DFT results

[r2SCAN meta-GGA] Cl on O's site in amorphous InGaZnO4, charge +1, as a chloride ion, with Cl bonded to Zn at 2.29 Å, In at 2.51 Å, In at 2.53 Å, In at 2.79 Å (remark: a learned potential made the glass): highest harmonic vibrational frequency of the defect atoms (host fixed) = 324 cm⁻¹, Bader effective charge of that Cl = -0.66 e